Calculated properties

Crystal  Symmetry  Case  Method  Remark  Result
Mg2CdO3  P-3m1  interstitial Mg  r2SCAN with HSE06 band edges  further charges may be stable  zero-phonon line (ZPL) for hole capture at q = +1 2.80 eV; reorganisation energy λ for hole capture by a centre of charge +1 0.68 eV; emission maximum assuming radiative hole capture by a center of charge +1 2.12 eV; full width at half maximum of the emission band at room temperature for hole capture at charge +1 0.57 eV
Zn2OS  I-42d, tetragonal  oxygen vacancy defect  r2SCAN with HSE06 band edges  further charges may be stable  zero-phonon transition energy for electron capture by the q = +1 defect 1.53 eV; lattice relaxation energy for electron capture by the +1 charge state 1.10 eV; average phonon energy for electron capture in charge state +1 19 meV; S (Huang–Rhys, lower bound) for e⁻ capture at q = +1 59.1; classical CC-diagram barrier to nonradiative electron trapping by a defect of charge +1 0.04 eV
WOF4  I4  interstitial H  r2SCAN+rVV10 with HSE06 band edges  further charges may be stable  zero-phonon line (ZPL) for hole capture at q = 0 3.93 eV; reorganisation energy λ for hole capture by a centre of charge 0 0.93 eV; mean phonon energy ħω for hole capture at q = 0 93 meV; lower bound on the electron–phonon coupling strength (Huang–Rhys S) for hole capture at defect charge 0 10.0; classical nonradiative hole-trapping barrier (defect charge 0 before capture) 2.41 eV; emission maximum assuming radiative hole capture by a center of charge 0 3.00 eV
Cd4SeS3  Pmn2_1, orthorhombic  cadmium vacancy defect, 2a site at (0, 0.16, 0)  r2SCAN+rVV10 with HSE06 band edges  further charges may be stable  zero-phonon transition energy for electron capture by the q = -1 defect 0.96 eV; lattice relaxation energy for electron capture by the -1 charge state 0.48 eV; average phonon energy for electron capture in charge state -1 16 meV; S (Huang–Rhys, lower bound) for e⁻ capture at q = -1 29.8; classical CC-diagram barrier to nonradiative electron trapping by a defect of charge -1 0.12 eV; peak photon energy emitted if electron capture by the -1 charge state is radiative 0.49 eV